Computed values

Task: estimate the r²SCAN ΔSCF on r²SCAN+rVV10 geometries result for a Si atom (bonded to 4 H) of intact adsorbed SiH4 on surface-fluorinated monoclinic HfO2(001) bearing 7.6 bridging fluorine atoms per square nanometer (coverage 0.95 × 10¹⁴ cm⁻²) (remark: its lab check passed, but had no case like this; one of several forms of this termination; the surface is metastable, as it has a lower form).
Answer: Si 2p3/2 binding energy (referenced to the vacuum level of the adsorbate-free surface, calibrated to one measured line) 106.83 eV

Task: estimate the B2GP-PLYP-D3(BJ)//ωB97X-D3(BJ) result for the gas-phase ion-pair formation e⁻ + Ti(C5Me5)H3 → TiH3⁻ + C5Me5⁺ + e⁻ (remark: not checked against measurements).
Answer: thermochemical onset at 0 K 9.89 eV

Q: What does PBE0-D3(BJ)/SMD//B3LYP-D4 give for the aqueous cleavage of the Si-Ge bond of Si(OH)2F-GeH3 (a cluster model of SiGe) by F⁻ (3 further explicit waters, etchant at 1 mol/L, associative path) (remark: this method missed its lab check; ωB97M-V's barriers for Ge and SiGe are far above those from measured etch rates)?
A: The ΔG‡ at 25 °C (maximum rise in G from the reactants or any prior minimum) is 36.7 kJ/mol and the log₁₀(k_TST/s⁻¹) per bond (25 °C, [etchant] = 1 M) is 6.4.

Q: What does rev-vdW-DF2 give for the reaction CH2NH2* → CH2NH* + H* on Al/Ru-terminated RuAl(110) (remark: not checked against measurements)?
A: The ΔrE for separately adsorbed species is -0.46 eV.

Task: estimate the rev-vdW-DF2 result for the reaction HBr* → Br* + H* on Al-terminated Al3Ti(110) precovered with 8.6 Br per nm² (1.4 nm² surface supercell) (remark: this method missed its lab check on clean surfaces' barriers; the surface itself rearranges; the layer rearranges into a lower form than its reference; the layer has a lower arrangement that the search missed; counts from the reactant's rearranged layer; may include a further rebuilding of the surface).
Answer: forward barrier Ea,fwd, referenced to the adsorbed reactant 0.93 eV

Task: estimate the r2SCAN meta-GGA result for the (C_O + Ta_Hf) complex in ordered Hf0.5Zr0.5O2 (Pc) (+3 charge state, polar o-phase, Hf and Zr ordered on alternate (001) planes, O site with O–Hf = 2.04–2.13 Å (×2) and O–Zr = 2.17 Å (×1)) (remark: such values missed their lab check).
Answer: O 1s binding energy shift relative to defect-free bulk in the initial-state approximation (single atom 1.6 Å from the defect centre) 2.33 eV, O 1s binding energy shift relative to defect-free bulk in the initial-state approximation (single atom 1.8 Å from the defect centre) 2.08 eV, O 1s binding energy shift relative to defect-free bulk in the initial-state approximation (single atom 2.3 Å from the defect centre) 1.18 eV, O 1s binding energy shift relative to defect-free bulk in the initial-state approximation (single atom 2.5 Å from the defect centre) 0.94 eV, O 1s binding energy shift relative to defect-free bulk in the initial-state approximation (single atom 3.0 Å from the defect centre) 0.43 eV and O 1s binding energy shift relative to defect-free bulk in the initial-state approximation (single atom 3.1 Å from the defect centre) 0.88 eV

Q: What does GGA-PBEsol give for the band of the symmetric N-C stretch of CH3 bonded to N (mixed with the rock of CH3 bonded to N; one mode per cell) at the reacting site after the step Si-H* + Mo(NtBu)2(NMe2)2 → Si-Mo(NtBu)2(NMe2)* + HNMe2 on H-passivated Si(100)-2×1 surface made up of H–Si–Si–H dimers (1.2 nm² supercell) (remark: the product may have lower forms)?
A: The d_avg of the bonds involved in the stretching mode is 1.450 angstrom.

Task: estimate the r²SCAN ΔSCF on r²SCAN+rVV10 geometries result for a C atom (bonded to H, 2 C and Zr; one of 5 alike) of intact adsorbed ZrCp(NMe2)3 on clean (100) facet of the cubic polymorph of TaN (distorted structure) (coverage 0.65 × 10¹⁴ cm⁻²) (remark: not checked against measurements; the thin slab distorts; the surface is metastable, as it has a lower form; the slab is probably too thin, so it may be 0.4 eV off).
Answer: initial-state part of the C 1s shift (relative to C bonded to H, 2 C and Zr in gaseous ZrCp(NMe2)3, after adding the adsorbate-free surface's work function) 0.88 eV